DFT results

formula; space group; functional; result
Ga1 Se3 Th4; Pm-3m; r2SCAN+rVV10; "electrons per atom (filled shells, Th 5f) 0.5; band centre from the Fermi level (filled shells, Th 5f) -1.81 eV; electrons per atom (filled shells, Se 4p) 4.2; band centre from the Fermi level (filled shells, Se 4p) -5.00 eV"
Mg2AlSn; I4/mmm; r²SCAN; "interband ε2 (0.5 eV) 54; interband ε2 (0.75 eV) 15; interband ε2 (1 eV) 25; interband ε2 (1.25 eV) 15; interband ε2 (1.5 eV) 35; interband ε2 (2 eV) 32"
La4Ge2Te; I-42d; r²SCAN; calculated band gap 0.0 eV
Ga3 Pt4 Ti1 Y2; P-4m2; r²SCAN; "magnetisation 0.025 T; spin polarisation at Fermi level 6 %"
B1 Hf1 In1 Ti2; P4/mmm; r²SCAN; "reflectance (450 nm) 56 %; reflectance (550 nm) 53 %; reflectance (633 nm) 48 %; reflectance (650 nm) 47 %"
S6 Sc2 Sn1 Tl2; C2/m; HSE06; calculated band gap 1.2 eV
Ga3 La2 Pd2; C2/m; r²SCAN; "unscreened plasma energy of free electrons 3.83 eV; least unscreened plasma energy over polarisations 3.41 eV; lowest plasmon 12.91 eV; plasmonic quality −ε1/ε2 at 633 nm 0.33; sunlight absorbed by an opaque piece 38 %; daylight through a 10 nm film 25 %"
ZrPt2; I4/mmm; r²SCAN; "colour CIELAB (L*) 71; colour CIELAB (a*) 1; colour CIELAB (b*) -3; colour CIELAB (C*) 3"